Calculated properties

GGA-PBEsol gives InTa3Se6 in P-62m a calculated density of 7.64 g/cc, an energy relative to competing phases of -6 meV per atom and a total DOS at the Fermi energy of 0.52 per eV per atom. r²SCAN+rVV10 gives RaHfSe3 in P63/mmc a calculated density of 7.39 g/cc, an energy relative to competing phases of -13 meV per atom and a cohesive energy of the solid of 5.18 eV atom⁻¹.